[rev-vdW-DF2] HCOOH* dissociation into HCO* and OH* on Rh(111) with 3.0 preadsorbed PF3 per nm², 1.01 nm² cell (remark: the barrier may be too high, as the path starts above the reactants' lowest state): C-O distance in the transition state (breaking bond) = 2.06 Å, magnitude of the transition state's imaginary frequency (rigid slab) = 236 cm-1, net Bader charge on the adsorbate in the transition state = -0.55 e, zero-point correction to the forward barrier = -0.06 eV